Simulation summary

compound  space group  case  method  result
ZrMoN2  No. 166  under +6.75% shear between [0001] and [11-20]  PBE  D(E) averaged from about 0.2 eV below to about 0.2 eV above E_F 0.555 states/eV per atom; E_strained − E_unstrained 29.96 meV/atom; τ 12.65 GPa
AlB3As4  No. 215  -3% biaxial strain parallel to (001)  LDA  m_h* (harmonic average over directions) 0.230 mₑ
MnFe3  No. 123  +1% biaxial strain parallel to (100)  PBEsol  c-axis length 5.679 Å; density 8.513 g/cc; average nearest-neighbour interatomic distance 2.413 Å; shortest Mn–neighbor distance in the first coordination shell 2.410 Å; longest center-to-vertex distance in the Mn coordination polyhedron 2.410 Å; lattice strain perpendicular to the (100) planes -1.131 %
Sc2InAlN4  C2/m  +2.4% uniaxial strain along [100], other dimensions held  PBE  E_strained − E_unstrained 7.317 meV/atom; applied uniaxial stress (σ > 0 for tension) 8.832 GPa